Q: What does SCAN give for Mn6ZnHgCN [P4mm] (1 + 1 superlattice)?
A: The computed band gap is 0.00 eV.

Task: estimate the HSE06@PBE result for CdHgZn2S2Se2 [P3m1] (2 + 2 superlattice).
Answer: computed band gap 1.49 eV